At the DFT (r2SCAN) level, Cu2SSe2Sn (Cc) shows a formation energy of -0.37 eV atom⁻¹.

According to HSE06+D3, BiSeCl (bismuth selenochloride) (Pnma) has a formation energy of -0.74 eV atom⁻¹.